Computed values

Mo2MnB4 [Immm], no spin by r2SCAN meta-GGA -> formation energy -0.26 eV per atom
orthorhombic KYb$_3$Si$_5$ [Cmcm, #63] by r2SCAN+rVV10 -> formation energy -0.53 eV per atom